Q: What does DFT-r2SCAN give for the Σ31 (651)[-111] symmetric tilt grain boundary in bcc Fe (remark: r2SCAN probably overstates its magnetism; may depend on the cell's size)?
A: The shortest Fe-Fe distance is 2.29 Å.